Calculations on the transition state of the gas-phase protolysis Co(EtCp)2 + HI → Co(EtCp)I + EtCpH (doublet path, step 1 of 2; EtCpH: 1-ethylcyclopentadiene) with ωB97X-D3(BJ) yield a Co-C distance (bond that the reaction breaks) of 2.07 Å, a Co-C Mayer bond order (bond that the reaction breaks) of 2.13, a H-I distance (bond that the reaction breaks) of 1.95 Å, a H-I Mayer bond order (bond that the reaction breaks) of 0.55, a Co-I distance (bond that the reaction forms) of 3.99 Å and a Co-I Mayer bond order (bond that the reaction forms) of 0.07.